{"compound": "monoclinic Ni2Pd2Fe6CoMn", "space_group": "Pm, monoclinic", "system": "periodic 1/1 multilayer", "method": "PBEsol", "remark": "doubtful", "magnetic moment [μB/atom]": 1.31}
{"compound": "orthorhombic MnWO4", "space_group": "Cmcm, orthorhombic", "method": "HSE06", "remark": "not the ground state", "magnetic moment [μB/atom]": 0.83}
{"compound": "orthorhombic UCaSi4", "space_group": "Pmma, orthorhombic", "system": "periodic 2/2 multilayer", "method": "PBEsol", "remark": "not the ground state", "magnetic moment [μB/atom]": 0.22}
{"compound": "TaCo4Cu", "space_group": "F-43m", "method": "r2SCAN", "magnetic moment [μB/atom]": 0.92}
{"compound": "cubic HoOH", "space_group": "F-43m, cubic", "method": "PBEsol", "magnetic moment [μB/atom]": 1.33}
{"compound": "orthorhombic ordered Mo0.5W0.5IrCo2", "space_group": "Amm2, orthorhombic", "system": "periodic 1/1 multilayer", "method": "PBEsol", "magnetic moment [μB/atom]": 0.16}
{"compound": "tetragonal Co6TiTa", "space_group": "I4mm, tetragonal", "system": "periodic 1/1 multilayer", "method": "MGGAC", "remark": "doubtful", "magnetic moment [μB/atom]": 0.74}
{"compound": "tetragonal CoIr3", "space_group": "I4/mmm, tetragonal", "method": "HSE06", "magnetic moment [μB/atom]": 0.69}